Tl3Tb2HoSe6 (C2/m) was studied in r2SCAN+rVV10, where its formation energy from the elements equals -1.61 eV/atom.
Within DFT-r2SCAN, Mg2AuIn2 (I4/mmm) is found to have a spectral reflectance R(λ) at 450 nm of 86 %, a spectral reflectance R(λ) at 550 nm of 88 %, a spectral reflectance R(λ) at 633 nm of 89 % and a spectral reflectance R(λ) at 650 nm of 89 %.